* Cl at the coincidence interface of Cu(111) with two sheets of 2H-MoS2, one impurity atom per 1.04 nm², near-coincidence match of 19:12 surface cells, in-plane rotation 6.6°, misfit accommodated by straining MoS2 -0.2% and -0.2%: r2SCAN+rVV10 (remark: not checked against measurements; an idealized interface, with no sites tried inside the MoS2) ΔE_seg for the most stable segregation site, bulk Cu substitutional reference (negative = attractive) -1.42 eV
* reaction HCOOH* → HCO* + OH* on Ru(0001) precovered with 1.3 cod per nm², 1.59 nm² cell, cod: 1,5-cyclooctadiene: harmonic transition-state theory on optB88-vdW//rev-vdW-DF2 (remark: the same calculation in rev-vdW-DF2 missed its lab check on clean surfaces' barriers) lg(k_fwd/s⁻¹) at 200 °C 10.1, lg(k_fwd/s⁻¹) at 300 °C 10.4, lg(k_fwd/s⁻¹) at 400 °C 10.7, log10 of the backward rate constant in site⁻¹ s⁻¹ at 300 °C and unit coverages 6.0
* post-reaction complex for the gas-phase ligand metathesis Nb(C2H5)F4 + Zn(C2H5)2 → Nb(C2H5)2F3 + Zn(C2H5)F, singlet spin state: ωB97X-D3(BJ) relative entropy at 298 K and 1 bar (vs. separated reactants) -200.2 J/(mol K), r(F-Zn) for the shorter additional inter-reactant bond 2.16 Å, bond order (Mayer) of the shorter extra fluorine–zinc bond joining the two reactants 0.21, F···Zn separation in the longer of the additional bonds joining the reactants 2.21 Å, Mayer BO (F-Zn, longer additional reactant–reactant bond) 0.18, overall charge on the first reactant's atoms by Hirshfeld (stockholder) partitioning -0.17 e
* cubic RuAl (Pm-3m), random substitution of ruthenium by nickel, 2.8 defects per 100 lattice sites, i.e. 6% of the Ru sublattice: DFT-PBEsol crystal density 7.94 g cm⁻³, volumetric strain with respect to the ideal crystal with an equal number of sites (error bar of at least 0.5 percentage points) -0.4 %
* ordered Hf0.5Zr0.5O2 (Cmmm), W incorporated on the Zr sublattice, dopant-favourable growth limit, (Δμ_W, Δμ_Zr) = (0, -4.94) eV with respect to the elements: r2SCAN with HSE06 band edges (remark: the host itself is unstable; the chemical potentials are unsure; not checked against measurements) E_form at the VBM (q = -2) 9.80 eV, E_form at the VBM (q = -3) 14.76 eV
* near-interface Si vacancy, SiO2 on the polar faces of 4H SiC, model no. 4, SiO2 on carbon-face (000-1) 4H-SiC, site in the SiC 1.3 Å away from interface 2, with 4 nearest-neighbour C: DFT-r2SCAN (remark: one site in one model; a metastable level in HSE06; the defect moves or rebonds away from this site; includes a wider rearrangement of the stack; its rebonding leaves an atom further out short of a bond; the same calculation in HSE06 missed its lab check) trap energy E_T − E_V for the 0/-1 transition, with E_V of 4H-SiC 1.91 eV
* bare (100)-oriented TiC surface, ordered monolayer of the thiol C8H18S (R-SH → RS* + ½ H2, R = octyl), grafting density 3.57 molecules/nm², 1 per simulation cell: r2SCAN+rVV10 on rev-vdW-DF2 geometries (remark: not checked against measurements) per-molecule reaction energy ΔE_r (from the uncoated surface and gaseous reactant, ΔE_r < 0 favorable) -1.55 eV, Φ_bare 4.57 eV
* the reaction CH3CH2I* → CH2CH2I* + H* on Rh(111) precovered with 3.0 PF3 per nm², 1.01 nm² cell: harmonic transition-state theory on r2SCAN+rVV10//rev-vdW-DF2 (remark: the same calculation in rev-vdW-DF2 missed its lab check on clean surfaces' barriers; an adsorbed state may be short-lived; the slab's lower magnetic state isn't used; further bonds break past the saddle) log10 of the backward rate constant in site⁻¹ s⁻¹ at 300 °C and unit coverages 8.2